According to PBE+D3(BJ), TiPt$_{2}$Se$_{6}$ [P$\bar{3}$m1] (biaxial ε$_{∥}$ = -1.2%, (0001) plane) has a volume per atom of 20.3 Å3/atom.